{"formula": "Ba-Pt-Al compound BaPt2Al2", "sg": "#139", "case": "fixed BaPt2Zn2 cell", "xc": "DFT-r2SCAN", "average distance from each atom to its closest neighbor [angstrom]": 2.709, "Al-site bond length averaged over the 4 nearest neighbours [angstrom]": 2.533}
{"formula": "K2SeSO5", "sg": "#1", "xc": "DFT-HSE06", "calculated bandgap energy [eV]": 5.4}
{"formula": "A15 Ti3Ir", "sg": "#223", "case": "biaxially strained by +1.2% in the (001) plane", "xc": "DFT-r2SCAN", "density of electronic states g(E) within roughly 0.2 eV on either side of the Fermi level [states/eV per atom]": 1.209, "E(ε) − E(0) [meV atom⁻¹]": -0.081, "average in-plane stress (tensile positive) [GPa]": 0.497}
{"formula": "Cs2SnCl2I2", "sg": "#139", "xc": "DFT (LDA)", "stiffness matrix element C13 [GPa]": 7.05, "stiffness matrix element C33 [GPa]": 35.83, "stiffness matrix element C44 [GPa]": 1.66, "Poisson's ratio (Voigt–Reuss–Hill average)": 0.353, "polycrystalline P-wave velocity [km/s]": 2.561, "aggregate shear-wave velocity VS [km/s]": 1.220}
{"formula": "Ca-Mg-Y-Zn compound CaMgYZn", "sg": "#99", "xc": "DFT-r2SCAN", "remark": "doubtful", "density of electronic states g(E) within roughly 0.2 eV on either side of the Fermi level [states/eV per atom]": 0.722}
{"formula": "Pb5Ge4Si3", "sg": "#156", "xc": "PET-OMat-S (machine-learned potential)", "GH [GPa]": 9.75, "Hill-averaged Young's modulus [GPa]": 27.12, "stiffness matrix element C11 [GPa]": 54.27, "stiffness matrix element C12 [GPa]": 25.41, "stiffness matrix element C13 [GPa]": 38.43, "stiffness matrix element C33 [GPa]": 71.85}
{"formula": "Cd4Zn3S5Te2", "sg": "#160", "xc": "PET-OMat-S+D3(BJ) (machine-learned potential)", "lowest zone-centre optic mode frequency (negative when imaginary) [1/cm]": 16.20}
{"formula": "barium ruthenium oxide BaRu2O6", "sg": "#162", "xc": "LAK", "formation energy [eV atom⁻¹]": -1.7}
{"formula": "ZrTi2TaN4", "sg": "R3m", "xc": "optB88-vdW", "remark": "doubtful: it includes the strain energy of another functional's geometry", "formation energy [eV atom⁻¹]": -1.7}
{"formula": "InGe2Te3", "sg": "#164", "case": "fixed InSn2Te3 cell", "xc": "DFT-r2SCAN", "density of electronic states g(E) within roughly 0.2 eV on either side of the Fermi level [states/eV per atom]": 0.421, "Drude ħω_p (rms average over x, y and z) [eV]": 3.734, "ωp (basal plane) [eV]": 3.613, "ωp ∥ c [eV]": 3.965, "direction-averaged ρλ [10⁻¹⁶ Ω m²]": 23.04, "basal-plane ρλ [10⁻¹⁶ Ω m²]": 24.42}
{"formula": "Na6OSe2", "sg": "#164", "xc": "DFT-HSE06", "lowest zone-centre optic mode frequency (negative when imaginary) [1/cm]": -60.93}
{"formula": "molybdenum vanadium sulfide MoVS4", "sg": "#187", "xc": "r²SCAN+rVV10", "cell length a [angstrom]": 3.174, "lattice parameter c [angstrom]": 12.28, "volumetric mass density [g/cc]": 4.264, "average distance from each atom to its closest neighbor [angstrom]": 2.379}